Calculated properties

| Crystal | Symmetry | Functional | Calculated VBM–CBM gap [eV] |
|---|---|---|---|
| Rb2CrSe3 | #12 | HSE | 1.80 |